Task: estimate the r²SCAN+rVV10 result for a (101̄)-oriented surface of NiRhAs₆ [C2/m, #12] (no spin).
Answer: specific surface energy 1.0 J m⁻²

Task: estimate the r²SCAN+rVV10 result for ordered PrTe₀.₅S₀.₅ [R3m, #160].
Answer: shear modulus G 42 GPa and modulus of elasticity 106 GPa

Q: What does r2SCAN give for a (100)-oriented surface of ordered Ge₀.₅Si₀.₅Se₂ [I4̄, #82]?
A: The ionization energy is 5.9 eV.

Q: What does r2SCAN give for Ba5Ru2O10 [P63/mmc]?
A: The elongation of the Wulff shape is 1.155, the flatness of the equilibrium crystal habit is 1, the area fraction of the dominant facet family in the Wulff shape is 74 %, the weighted surface energy γ̄ (Wulff shape) is 0.68 J m⁻², the energy of formation for a particle 5 nanometres in size is -2.257 eV atom⁻¹ and the particle sphericity from the Wulff construction is 0.91.

Task: estimate the the study of adsorption in HSE06 (starting from r²SCAN+rVV10's structures) result for the (10-14) surface of BaCu2GeS4 [P3121].
Answer: adsorption energy E_ads of H at the HSE06 level -1.39 eV

Q: What does r2SCAN give for TiNbSi [Fmmm, #69]?
A: The density is 5.89 g/cm^3, the energy above the convex hull of competing phases is 31 meV per atom, the E_coh per atom is 5.95 eV atom⁻¹ and the total DOS at the Fermi energy is 0.64 per eV per atom.

Q: What does r2SCAN give for Ba2W2N5 [P21/c]?
A: The density is 7.08 g/cm^3, the energy above the convex hull of competing phases is 14 meV per atom, the E_coh per atom is 5.79 eV atom⁻¹ and the total DOS at the Fermi energy is 0.33 per eV per atom.

Q: What does HSE06 give for LuGaO3 [P63cm]?
A: The calculated smallest valence-to-conduction band separation at the same k-point is 4.60 eV and the calculated band gap with SOC is 4.56 eV.

Task: estimate the an optimally tuned hybrid (PBE-based) result for AgMg₂InSe₄ [Pmn2₁, #31].
Answer: SR exact-exchange weight from optimal tuning 35.3 % and Wannier function spread (tuning orbital) 2.48 Å²

Q: What does r2SCAN give for Sc₈N₅ [R3̄m, #166]?
A: The cell volume per atom is 15 Å3/atom.

Q: What does HSE06 give for Ag2HgSnTe4 [I-4]?
A: The calculated electronic band gap is 0.5 eV.

Task: estimate the HSE06 result for antiperovskite Ca₃BiN [Pm3̄m, #221].
Answer: calculated electronic band gap 1.1 eV

Q: What does r2SCAN give for a (213)-oriented surface of MoSi2-type Au₂Al [I4/mmm, #139] (remark: perhaps lowered by a distortion)?
A: The specific surface energy is 1.0 J m⁻².

Task: estimate the a hydrogen-like model (on r²SCAN's band mass) result for the point defect C_P in ZnAlPSe [R3m, #160] (remark: a hydrogen-like estimate).
Answer: defect acceptor ionization energy EA − EV calculated with HSE06 0.09 eV and ionisation energy of the defect's deepest level with respect to the nearer band edge (HSE06) 0.09 eV

Q: What does LDA give for vulcanite (cupric telluride) [Pmmn, #59]?
A: The bulk elastic modulus is 34 GPa.

Q: What does band alignment in G0W0 (on r²SCAN's bands) give for a (100)-oriented surface of Ho₄O₄S₃ [Amm2, #38] (remark: a learned potential puts a cut that couldn't be used 0.09 J/m² lower; 4f levels left out)?
A: The quasiparticle ionisation energy (IE) from G_0W_0 is 6.24 eV, the electron affinity χ at the G_0W_0 level is 2.60 eV, the G0W0 hole injection barrier from silicon at the most stable surface is 0.30 eV, the minimum band offset relative to Si (G0W0) is 0.30 eV and the electron barrier height Φe from silicon at the most stable surface calculated with G0W0 is 2.01 eV.

Task: estimate the r2SCAN result for a (101̄2)-oriented surface of YbMn₂Sb₂ [P3̄m1, #164].
Answer: vacuum work function 4.1 eV

Q: What does a fit to the RPA's screening (on r²SCAN's bands) give for ordered ZnSn₀.₅Si₀.₅P₂ [I4̄, #82]?
A: The reciprocal screening length is 1.24 Å⁻¹.

Q: What does r2SCAN give for the (11-20) surface of MnFe6Ga6 [R-3m]?
A: The molecular H₂O adsorption energy (DFT, r2SCAN) is -0.54 eV.

Q: What does r2SCAN give for Cu₁₄ZnIn [P4/mmm, #123]?
A: The enthalpy of formation is 0.0 eV atom⁻¹.

Task: estimate the r2SCAN result for Ca₂Pt₇ZnP₃ [I4̄m2, #119].
Answer: density 12.31 g/cm^3, energy above the convex hull of competing phases -16 meV per atom, E_coh per atom 5.20 eV atom⁻¹ and total DOS at the Fermi energy 0.29 per eV per atom

Task: estimate the r²SCANh result for LaAg₅F₈ [I4̄m2, #119].
Answer: calculated electronic band gap 2.2 eV

Q: What does r²SCAN+rVV10 give for BaIn₂P₂ [P2₁/m, #11]?
A: The bulk elastic modulus is 47 GPa.

Q: What does r²SCAN+rVV10 give for CaIn [I4/mmm, #139]?
A: The density is 4.63 g/cm^3, the energy above the convex hull of competing phases is -48 meV per atom, the E_coh per atom is 3.02 eV atom⁻¹ and the total DOS at the Fermi energy is 0.38 per eV per atom.

Task: estimate the r2SCAN result for the (001) surface of Zr4Ru2In5 [P2/m].
Answer: specific surface energy 1.2 J m⁻²

Task: estimate the r²SCANh result for Sr₂₄W₇SeO₄₈ [P1̄, #2].
Answer: magnetic moment per atom 0.0 μ_B/atom

Task: estimate the r2SCAN result for Ti2GeO6 [Ibam].
Answer: cell volume per atom 17 Å3/atom

Task: estimate the r2SCAN result for CeCo2Ge2 [I4/mmm].
Answer: calculated electronic band gap 0.0 eV

Q: What does HSE06 give for Tl₂CdSnTe₄ [I4̄2m, #121]?
A: The hole Fermi surface complexity factor (HSE06) is 1.4, the hole mass mh along the lowest-mass direction with the HSE06 hybrid functional is 0.36 m_0, the mh* in the heaviest direction (HSE06) is 1.86 m_0, the minimum vertical separation between the two highest valence bands near the VBM (HSE06) is 0.44 eV, the assured hole Fermi surface complexity factor (HSE06) is 1.4 and the assured m*_DOS,h (HSE06) is 0.61 m_0.

Q: What does r²SCAN+rVV10 give for In₃₂CAs₂₈P₄ [P2, #3] (no spin)?
A: The density is 5.47 g/cm^3, the E_coh per atom is 3.24 eV atom⁻¹ and the total DOS at the Fermi energy is 0.012 per eV per atom.

Q: What does r²SCAN+rVV10 give for WO(SO₄)₂ [P2₁/c, #14]?
A: The density is 4.04 g/cm^3, the energy above the convex hull of competing phases is -41 meV per atom and the E_coh per atom is 4.94 eV atom⁻¹.

Q: What does HSE06+D3 give for SnP2Se3S3 [R3]?
A: The enthalpy of formation is -0.3 eV atom⁻¹.